At the GGA-PBEsol level, Ir4NiSi10 (space group I4/m, #87) shows a density of 8.312 g/cm³, a mean distance to the nearest neighbour of 2.389 Å, a lattice constant a of 8.865 Å, a lattice constant c of 5.635 Å and a mean distance from the Ir site to its 8 nearest neighbours of 2.454 Å.
According to PET-OMAD-S+D3(BJ) (machine-learned potential), As2Ga7P4Sb (space group R3m, #160) (uniaxial [0001] strain of +0.75%) has an energy relative to the unstrained cell of 0.515 meV/atom and a uniaxial stress, positive in tension of 0.994 GPa.
At the LDA level, Cl6CsLiPb2 (space group P4/mmm, #123) (at 3 GPa) shows a mean electron effective mass of 0.35 m_e.
According to LDA, ordered Mg0.75Zn0.25O (space group P4/mmm, #123) (at 5 GPa) has a volume of 9 Å³/atom.
At the LDA level, ZnSnN2 (space group P-6m2) shows a volume of 14 Å³/atom.
According to MACE-MPA-0 (machine-learned potential), trirutile-type Al2O6Te has a shear modulus (Hill average) of 116.5 GPa, a Young's modulus (Hill average) of 293.8 GPa, an elastic constant C11 of 267.3 GPa, an elastic constant C12 of 148.9 GPa, an elastic constant C13 of 147.7 GPa and an elastic constant C33 of 484.2 GPa.
According to revTPSS, Al2CoNi (space group P4/mmm, #123) has a density of states within about 0.2 eV of the Fermi level of 0.406 states/eV per atom, a mean Fermi velocity of 5.543 10⁵ m/s, a spin polarisation near the Fermi level of 29.23 % and a largest spin moment on one atom of 0.598 μB.
At the r²SCAN level, BaCr2O7V (space group Pmmn, #59) shows a largest spin moment on one atom of 2.010 μB.
At the GGA-PBEsol level, Cd2Te3Zn (space group Cmc21, #36) ((010) plane strained biaxially by +2%) shows a mean electron effective mass of 0.06 m_e.
At the r²SCAN level, a nanosheet of MoO3 (under an in-plane biaxial strain of -1%) shows a calculated smallest direct gap of 2.956 eV.
At the r2SCAN+D3(BJ) level, InN3ScY (space group P3m1, #156) shows a volume of 13 Å³/atom.
At the PBEsol+D3(BJ) level, a nanosheet of ordered InTe0.5Se0.5 (remark: doubtful) shows an ionization energy of 5.2 eV.